Simulation summary

According to r2SCAN, a (100)-oriented surface of MoTa (P4/nmm) (slab thickness = 6.4 Å) has a mean nearest-neighbor separation of 2.586 angstrom, a distance between the top and bottom atomic planes of the slab of 4.706 angstrom and a minimum nearest-neighbour distance of 2.512 angstrom.
According to MACE-MPA-0 (machine-learned potential), a (100)-oriented surface of AgLaSb2 (P4/nmm) (slab thickness = 8.8 Å) has a surface energy σ of 0.77 J m⁻².
According to r2SCAN, a (010) film of Ga3Al2NP4 (about 8 Å thick (on the ordered crystal's own axes)) has an EA of 4.00 eV.
At the PET-OMat-S (machine-learned potential) level, Mg7InSn2 (I4/mmm) (remark: without LO-TO splitting) shows a highest phonon wavenumber at q = 0 (without LO–TO splitting) of 247 1/cm.
At the MACE-MPA-0 (machine-learned potential) level, C4Hf2NbW (C2/m) shows a volume of 11.6 A^3/atom.
At the r2SCAN level, a Sn substitutional on Zn in MoO4Zn (P2/c) (1 in every 4 substituted) shows a lattice parameter along the a axis of 4.713 angstrom, a unit-cell parameter b of 5.711 angstrom, a c-axis length of 4.959 angstrom, a ⟨d⟩ from the doped site to its 6 NNs of 2.100 angstrom and a relative change in mean atomic volume of 2.058 %.
According to r2SCAN, a neutral Tl vacancy in Fr2TlTaO4 (Imm2) (32-atom cell) has a M_tot per cell of 1 μ_B and a maximum local spin moment of 0.168 μ_B.
According to MGGAC, Zr substituting for Ga (site 1 of 2) in gamma-GaSe (R3m) (1 in 14) has a M_tot per cell of 0.996 μ_B and a maximum local spin moment of 0.543 μ_B.
At the r2SCAN level, a (100) film of ScZrIn (about 8 Å thick, with Ga for the outermost In) shows a work function of 3.16 eV.
According to PBEsol+DMFT, N4NbTiZr2 (P4mm) has a maximum long-time d-shell magnetic moment in the paramagnetic phase of 0.104 μ_B and a largest unscreened (instantaneous) d-shell local moment of 1.606 μ_B.
According to BEEF-vdW, a Zr substitutional on Sc (11-fold site) in ordered Sc2Te0.5Se0.5 (P2_1/m) (1 in every 16 substituted) has a density of states N(E) averaged over approximately EF ± 0.4 eV of 0.960 states/eV per atom.
According to r2SCAN, a film, in (0001) orientation, of Rh2Sc3 (thickness of about 11 Å, with substitution of the outermost Sc by Hf) has a work function of 2.98 eV.
At the SevenNet-0 (machine-learned potential) level, La2Ni2Ag (P4/mbm) shows a lowest optical phonon frequency at Γ (imaginary shown as negative) of 48.86 1/cm.
According to MACE-MPA-0+D3(BJ) (machine-learned potential), a neutral In vacancy (next to 4 P) in Al3In2P2Sb3 (Cm) (vs. pure elements, 30 atoms/cell) has a formation enthalpy of 3.26 eV.
At the HSE06 level, the (100) surface of Pd3Bi (Pmma) (21.1 Å film) shows a theoretical electronic band gap of 0.00 eV.
At the PET-OMat-S (machine-learned potential) level, Ba3NiRu2Ir3Sb2As4 (P1) shows a polycrystalline transverse sound velocity of 1.849 km/s and an elastic-constant Debye temperature TD of 216.7 K.